Computed values

CaRuFeGe₂ (I-4m2, tetragonal)
functional: PET-OMat-S (machine-learned potential)
elastic constant C44: 51.86 GPa
Poisson's ratio (Hill average): 0.314
longitudinal speed of sound in a polycrystal: 4.784 km/s
transverse speed of sound in a polycrystal: 2.494 km/s
elastic Debye temperature: 318.8 K